Calculated properties

BaIrSi [Cmce] / r2SCAN / mean interband ε2 from 800 to 2500 nm: 22
Zr2ZnAl [I4/mmm] / r2SCAN / theoretical band gap: 0.00 eV